| crystal | symmetry | case | method | formation enthalpy [eV] |
|---|---|---|---|---|
| GeSi3 | P-4m2 | neutral Si vacancy (site 5 of 5), 48-atom cell, Si-rich | PBEsol | 2.5 |
| O₆Pb₂SbY | C2/m | neutral Y(Sb) defect, vs. pure elements, 40 atoms/cell | PBEsol | -1.3 |
| TlHSnF6 | P1 | neutral Tl vacancy, 36-atom cell, from the pure elements | SevenNet-0 (machine-learned potential) | 3.0 |
| GaPd₉Ta₂ | P4/mmm | neutral v(Pd) defect (site 3 of 4), vs. pure elements, 24 atoms/cell | PBEsol | 2.4 |